A surface O atom (bonded to H and Si, and to Hf of the adsorbate; level with the adsorbate-free surface's top heavy atom) beside the adsorbed product of the step O-Hf(OEt)3* + H2O → O-Hf(OH)(OEt)2* + EtOH (earlier: Hf(OEt)4 monomer binds at O-H and loses OEt as EtOH) on α-cristobalite SiO2(101) surface with 4.9 single silanol groups per nm² (at a coverage of 0.61/nm²) was studied in r2SCAN+rVV10 (remark: the product may have lower forms), where its bond length O-H equals 0.97 Å, its bond length O-Si equals 1.66 Å and its bond length O-Hf (to the adsorbate) equals 2.38 Å.
Within r2SCAN+rVV10, a surface O atom (bonded to H and 2 Hf, and to Si of the adsorbate; 1.8 Å below the adsorbate-free surface's top heavy atom) beside intact adsorbed Si(OEt)4 on am-HfO2 with a surface OH concentration of 6.7 per nm² (at a coverage of 0.84/nm²) (remark: one small patch, and a learned potential made the glass; a bond of the surface opens) is found to have a bond length O-H of 0.97 Å, a shortest bond length O-Hf of 2.21 Å, a longest bond length O-Hf of 2.58 Å and a bond length O-Si (to the adsorbate) of 1.88 Å.